Computed values

optPBE-vdW run on ZrHfNbN3 (space group P3m1) finished: electronic density of states near the Fermi level (within about 0.2 eV) = 0.358 states/eV per atom
PET-OMat-S (machine-learned potential) run on CdCo3O4 (space group P-4m2) (remark: not the ground state) finished: polycrystalline shear modulus in the Voigt-Reuss-Hill approximation = 25.99 GPa, aggregate Young's modulus Y (VRH) = 72.57 GPa, elastic stiffness constant C11 = 173.4 GPa, elastic stiffness constant C12 = 77.88 GPa, elastic stiffness constant C13 = 107.9 GPa, elastic stiffness constant C33 = 120.7 GPa